First-principles data

WNb2TaSe8 (space group Pmm2, No. 25) by r2SCAN+D3(BJ) → DOS within ~0.4 eV of EF 0.529 states/eV per atom, VRH shear modulus G 28.18 GPa, Young's modulus E in the Hill approximation 70.94 GPa, Poisson's ratio (Voigt–Reuss–Hill average) 0.259